PBE0-D4//rev-vdW-DF2 predicts that gaseous Nb2I10 in the saturated vapor over solid Nb2I10 (P-1 phase, molecular solid, 1 formula unit in each primitive cell) (remark: the same calculation in rev-vdW-DF2 missed its lab check on differences between like compounds; melting and decomposition are ignored; the crystal's vibrations may need more k-points) has a mol. frac. at temp. where VP is 1 Torr of 1.6e-06.